First-principles data

orthorhombic Ba2Cu3O5 in Cmmm by r²SCAN+U with independent particles and r²SCAN+U's gap, at long wavelengths => Δn(ω→0) in the IPA 0.890, zero-frequency IPA refractive index n(0) 2.53